DFT results

Within HSE06, C6H12N2O5S [P-1] is found to have a calculated minimum direct band gap of 4.43 eV and a calculated energy gap including spin-orbit interaction of 4.43 eV.
Cs2Zn(SO4)2·6H2O [P21/c] was studied in HSE06, where its calculated minimum direct band gap equals 6.76 eV and its calculated energy gap including spin-orbit interaction equals 6.76 eV.
Within HSE06, BiCa2IrO8 [Cmmm] is found to have a calculated minimum direct band gap of 1.53 eV, a calculated energy gap including spin-orbit interaction of 1.26 eV and a calculated smallest direct gap including spin–orbit coupling (SOC) of 1.44 eV.
Ag3S8Sc3Zr [R-3m] was studied in HSE06, where its calculated minimum direct band gap equals 2.27 eV and its calculated energy gap including spin-orbit interaction equals 2.14 eV.
Within HSE06, Br6PuSn [C2/m] is found to have a calculated minimum direct band gap of 0.61 eV.
LiAgGeO3 [Pnma] was studied in HSE06, where its calculated minimum direct band gap equals 3.25 eV and its calculated energy gap including spin-orbit interaction equals 2.49 eV.
Within HSE06, N2NpO2Sr2 [I4/mmm] is found to have a calculated minimum direct band gap of 1.79 eV.
strontium pyrotantalate [C2/m] was studied in HSE06, where its calculated minimum direct band gap equals 6.35 eV, its calculated energy gap including spin-orbit interaction equals 6.13 eV and its calculated smallest direct gap including spin–orbit coupling (SOC) equals 6.31 eV. Measurements on Sr2Ta2O7 (Cmcm) find a band gap of 4.5 eV.